Calculated properties

Q: What does r2SCAN give for Y6RuPd5 in Cmmm?
A: The width of hyperbolic range is 0.00 eV and the mean interband ε2 from 800 to 2500 nm is 21.

Task: estimate the r2SCAN result for Cu11YSi in C2/m.
Answer: width of hyperbolic range 0.00 eV and mean interband ε2 from 800 to 2500 nm 55

Q: What does r2SCAN give for GaPdLa4 in C2/c?
A: The width of hyperbolic range is 0.00 eV and the mean interband ε2 from 800 to 2500 nm is 52.

Task: estimate the r2SCAN result for In2Pd3Ba in Cmcm.
Answer: width of hyperbolic range 0.00 eV and mean interband ε2 from 800 to 2500 nm 37

Q: What does r2SCAN give for Zn7Ni5La in Imm2?
A: The width of hyperbolic range is 0.00 eV and the mean interband ε2 from 800 to 2500 nm is 48.

Q: What does r2SCAN give for PtPd3Sb2 in Cmc21?
A: The width of hyperbolic range is 0.00 eV and the mean interband ε2 from 800 to 2500 nm is 43.

Task: estimate the r²SCAN+rVV10 result for Rb2AuCdO in P21/m.
Answer: width of hyperbolic range 1.79 eV and mean interband ε2 from 800 to 2500 nm 1.8

Q: What does r2SCAN give for MoTa7 in Cmmm?
A: The width of hyperbolic range is 0.00 eV and the mean interband ε2 from 800 to 2500 nm is 23.

Task: estimate the r2SCAN result for Ca4Ga3Al in Pmm2.
Answer: width of hyperbolic range 0.64 eV and mean interband ε2 from 800 to 2500 nm 18

Q: What does r2SCAN give for Sn4PdRh3Sr2 in P-4m2?
A: The width of hyperbolic range is 0.00 eV and the mean interband ε2 from 800 to 2500 nm is 38.

Q: What does r²SCAN+rVV10 give for PdSbTe4 in P2/m?
A: The width of hyperbolic range is 0.00 eV and the mean interband ε2 from 800 to 2500 nm is 63.

Task: estimate the r2SCAN result for GaRh2CaGe in I4mm.
Answer: width of hyperbolic range 0.00 eV and mean interband ε2 from 800 to 2500 nm 20